Simulation summary

Q: What does HSEsol give for TiSOCl6 (space group P-1) (under 2 GPa)?
A: The calculated band gap is 3.43 eV.